[transition-state theory on r2SCAN+rVV10] amorphous SiO₂ with 4.1×10¹⁴ OH/cm², reaction O-[C6H15Si]* + Ru(EtCp)2 → O-Ru(EtCp)* + [C6H15Si]EtCp (Ru(EtCp)2 = bis(ethylcyclopentadienyl)ruthenium) at a full inhibitor layer of butyl(dimethylamino)dimethylsilane (bound by SiMe2(nBu)(NMe2) + H* → SiC6H15* + C2H7N; 2.1 per nm²), less one molecule per cell,, 1.45 nm² surface unit cell, gas-phase pressure of 10 Pa (remark: not checked against measurements; a higher saddle may lie on the way; from a constrained structure, not a true saddle; one patch of a glass that a learned potential made; the slab has a lower form; with estimated vibrations): log10 of the net rate per site in s⁻¹, ignoring competing reactions (150 °C) = -39.5, log10 of the net rate per site in s⁻¹, ignoring competing reactions (250 °C) = -32.4, log10 of the net rate per site in s⁻¹, ignoring competing reactions (350 °C) = -27.6